compound, space group, case, theory, E_surf [J/m2]
SnZn2Sb2, I4cm, "(100) surface, 12.5 Å film", r²SCAN, 0.35